| Formula | System | Method | Remark | Isotropic part of the ⁸⁹Y hyperfine tensor [MHz] | ⁸⁹Y dipolar hyperfine coupling constant T (A∥ = A_iso + 2T) [MHz] |
|---|---|---|---|---|---|
| bixbyite Y2O3 | complex formed by a Hf dopant on an Y site and the O self-interstitial (Hf_Y–O_i), charge 0, spin 1/2, on the Y site with 6 O at a mean 2.28 Å, about C1 symmetry, nucleus: Y with 7 O at 2.23 to 2.52 Å, 2.52 Å from the atom with the most spin | HSE06 | this charge is never the stable one; the isotropic part lacks core polarization | -0.52 | -1.42 |